compound, space group, case, theory, remark, result
reaction Al(CH3CH(CH2)CH3)3(g) + RuCp2(g) → RuAl(s) + 2 CpH(g) + 3 CH3C(CH2)CH3(g) + 1/2 H2(g), -, -, ωB97M-V with measured sublimation enthalpies and rev-vdW-DF2's formation energy of the solid, this method missed its lab check, ΔH(298 K) of reaction 0.96 eV
non-crystalline In–Ga–Zn oxide with [In]:[Ga]:[Zn] = 2:2:1, -, "In atom (with a share of the trapped electrons; neighbours O at 2.11, 2.13 and 2.18 Å; nearest metal In at 2.87 Å; 6.32 Å from the defect) at interstitial H (charge -1; as a hydroxyl; nearest metals Ga at 2.6 Å, In at 2.6 Å, Ga at 2.6 Å, In at 2.7 Å and Ga at 3.1 Å)", r²SCAN, "not checked against measurements; a learned potential made the glass; it may ionize in a larger cell; metals trap two of the electrons, and in HSE06 such forms are almost never as stable as charge +1; without the cell's charged background, about 0.2 eV higher per unit of positive charge; with the core hole its sign may differ", initial-state ΔBE(In 1s) vs. the In mean in the defect-free film 0.03 eV; initial-state chemical shift of the In 1s XPS binding energy from the same atom's defect-free value -0.28 eV
gaseous triethoxoaluminium (Al(OEt)3), -, "C atom (bonded to 3 H and C; one of 3 alike), gas phase, single molecule", r2SCAN ΔSCF on r2SCAN+rVV10 geometries, "its lab check passed, but lacked some of these elements", "E_B(C 1s) (E_vac = 0, calibrated to one experimental line) 290.50 eV; ΔBE(C 1s) vs. gas-phase CH4 (reference C bonded to 4 H) -0.34 eV; C 1s initial-state shift vs. C bound to 4 H in CH4(g) 0.23 eV; final-state contribution to the C 1s core-level shift relative to C bonded to 4 H in gas-phase CH4 -0.57 eV"
fourth transition state in the aqueous cleavage of the Al-O bond of Al(OH)2(H2O)-OAl(OH)2(H2O) (a cluster model of Al2O3) by HO2⁻ (keeping its O-O bond), -, "3 further explicit waters, etchant at 1 mol/L, a path on which the metal first binds the new group; at this point: Al-O breaks", B3LYP-D4/C-PCM, -, length of the Al–O bond to the leaving group 2.462 angstrom; imag. freq. (abs. value) 106 1/cm
LuRu, Pm-3m, -, PBEsol, not checked against measurements, electron-phonon mass enhancement parameter λ 0.435; λ_tr 0.438; logarithmic average phonon frequency ω_log 13.5 meV
bare copper(111), -, "reaction Hf(NEtMe)4 → Hf(NEtMe)3* + NEtMe* (Hf(NEtMe)4 = tetrakis(ethylmethylamido)hafnium) at a full inhibitor layer of 3-hexyne (bound by hexyne → C6H9* + ½ H2; 2.7 per nm²), cell footprint 1.48 nm², gas pressure set to 10 Pa", transition-state theory on optB88-vdW//r2SCAN+rVV10, "not checked against measurements; an unconfirmed saddle; the product can fall back, so it assumes a further step that takes 1 s; with estimated vibrations", "log10 of the net turnover frequency in s⁻¹ at 150 °C, neglecting competing reactions -25.3; log10 of the net turnover frequency in s⁻¹ at 250 °C, neglecting competing reactions -23.1; log10 of the net turnover frequency in s⁻¹ at 350 °C, neglecting competing reactions -22.0"
3C-SiC (space group F-43m) with 0.926% of the C atoms replaced by N (4.5×10²⁰ cm⁻³), -, "neutral dopants in a periodic supercell, undoped r2SCAN lattice parameters, without SOC", r²SCAN, not checked against measurements, height of the Fermi level above the conduction band bottom 0.296 eV
Si2H6(a) → SiH3SiH2(a) + H(a) on Si-terminated t-MoSi2(112) predosed to a coverage of 7.3 O atoms/nm², -, supercell area of 1.24 nm², rev-vdW-DF2, this method missed its lab check on clean surfaces' barriers; the layer has a lower arrangement that the search missed; the surface itself rearranges; counts from the reactant's rearranged layer; may include a further rebuilding of the surface; a lower path may have been missed; any barrier to entering the layer is left out, apparent activation energy relative to the gas-phase reactant -0.10 eV
hydroxylated (-111) face of monoclinic-phase HfO2 bearing 2.3 terminal and 2.3 bridging OH groups per square nanometer, -, "Hf atom (in C6H17HfN2O; bonded to 2 N and O, and to 2 O of the surface) of the adsorbed product of the step O-Hf(NEtMe)3* + H2O → O-Hf(NEtMe)2(OH)* + HNEtMe (earlier: Hf(NEtMe)4 binds at O-H and loses NEtMe as HNEtMe), coverage 0.76 × 10¹⁴ cm⁻²", HSE06 ΔSCF on r2SCAN+rVV10 geometries, "its lab check passed, but had no case like this; its calibration, in a metal, may not carry over; the product may have lower forms; less sure for a transition metal in a compound", Hf 4f7/2 core-electron binding energy (CEBE) from the adsorbate-free substrate's vacuum level on a scale anchored to one measured line 20.79 eV
aqueous reaction of HF2⁻ with [Ga(OH)3-OSi(OH)3]⁻ (a cluster representing a silicate of Ga) that breaks the Ga–O bond, -, "1 M etchant, 3 more waters treated explicitly, bond from the metal to the incoming group forms first", B3LYP-D4/C-PCM, "this method missed its lab check; continuum solvation is poor at so high a charge; the metal has fewer neighbors than in many solids, so may react far more easily than its film; the metal may hold too few waters; ωB97M-V's barriers on metals are below measured ones; forms with a further bridge, which can be much lower, were left out", free-energy increase ΔG at 25 °C between the two states identified by ωB97M-V as setting the barrier 45.2 kJ/mol
amorphous InGaZnO4 (cooled at 3 K/ps), -, "O atom (bonded to 2 In and 1 Ga; to 1 In and 1 Ga without the defect; 3.40 Å from the defect) at an O vacancy holding one H (charge -1; as H on metal; the missing O was bonded to 2 In, 1 Ga and 1 Zn; nearest metals Zn at 1.7 Å, Ga at 1.7 Å, In at 2.0 Å, In at 2.3 Å and Zn at 3.2 Å)", LAK on r2SCAN geometries, "such values missed their lab check; a learned potential made the glass; it may ionize in a larger cell; metals trap two of the electrons, and in HSE06 such forms are almost never as stable as charge +1", ¹⁷O NMR quadrupolar coupling parameter C_Q 4.30 MHz
rutile TiO2 with 1 P for Ti and 1 N for O in 8 formula units, -, "lowest arrangement found, stress-free, space group P1", HSE06 on r2SCAN+rVV10 geometries, not checked against measurements, calculated band gap 3.10 eV
(110) surface of silicon with every outermost atom terminated by a single hydrogen atom, -, "etch step (*Si)(*SiH)SiF2 + HCl(g) → (*Si)SiClF2 + *SiH2 (HCl breaking the Si-Si chain bond; once the site has reacted with 1 HF), cell area 1.25 nm²", transition-state theory on rev-vdW-DF2//r2SCAN+rVV10, r2SCAN+rVV10 missed its lab check on barriers, "log₁₀[r(1 Torr, 25 °C)/s⁻¹] for reaction from the gas phase (r per free site) -13.8; log₁₀[r(1 Torr, 250 °C)/s⁻¹] for reaction from the gas phase (r per free site) -6.7; log₁₀[r(1 Torr, 600 °C)/s⁻¹] for reaction from the gas phase (r per free site) -2.8; log10(k/s⁻¹) for barrier crossing from the adsorbed state at 25 °C -7.6; log10(k/s⁻¹) for barrier crossing from the adsorbed state at 250 °C 0.7"
2H-WSe2, P63/mmc, Hf on W's site, r2SCAN+rVV10, this charge state isn't settled, Bader charge of the Hf atom in charge state 0 1.83 e
gas-phase dissociative ionization e⁻ + Sc(OMe) → Sc + OCH3⁺ (rearranged) + 2 e⁻, -, -, ωB97M-V//ωB97X-D3(BJ), "not checked against measurements; unsure, as CCSD(T) disagrees", thermochemical threshold E_th(0 K) 11.52 eV
ligand detachment step from RuO(hfac)* to RuO* + hfac* at the Ru(0001) surface, -, hfac: hexafluoroacetylacetonate, RPBE//rev-vdW-DF2, -, forward activation barrier from the adsorbed reactant 0.61 eV